trigonal MgCd5Te6 (space group P3m1, no. 156) / r2SCAN meta-GGA / mass density 5.330 g cm⁻³ / average distance from each atom to its closest neighbor 2.831 angstrom / a-axis lattice constant 4.626 angstrom / unit-cell edge length c 22.73 angstrom / avg. NN distance at the Cd site (4 neighbors) 2.841 angstrom
trigonal indium sesquitelluride (space group P3m1, no. 156) / PET-MAD-S 1.6 (machine-learned potential) (remark: doubtful: it includes the strain energy of another functional's geometry) / enthalpy of formation -0.2 eV/atom; vs measured: In2Te3 (F-43m): formation enthalpy = -47 kcal/mol (298 K)
monoclinic Ti2W5 (space group C2/m, no. 12) / HSEsol+SOC / calculated electronic band gap 0.0 eV
monoclinic C6H12N2S4Sn (space group C2/c, no. 15) / rVV10 (remark: doubtful) / hole effective mass (harmonic mean over directions) 4.687 m_e
orthorhombic Sr3GeH2 (space group Cmcm, no. 63) / r2SCAN+rVV10 / enthalpy of formation -0.6 eV/atom
BaAgGa6 (space group P4/mmm) / r2SCAN meta-GGA / C44 20.93 GPa / Poisson's ratio from the Hill-averaged bulk and shear moduli 0.332 / speed of sound (longitudinal, polycrystalline) 3.730 km s⁻¹ / polycrystalline transverse sound velocity 1.870 km s⁻¹ / Debye temperature from elastic wave velocities 226.1 K
tetragonal Fe2NiB (space group I-4, no. 82) / PBEsol+DMFT / largest long-lived d-shell local moment in the paramagnetic state 1.613 μB / max. instantaneous d moment 2.283 μB / quasiparticle mass enhancement 2.934
Al5NPAs3 (space group R3m), at 6 GPa / DFT (PBEsol) / cell volume per atom 19 Å^3/atom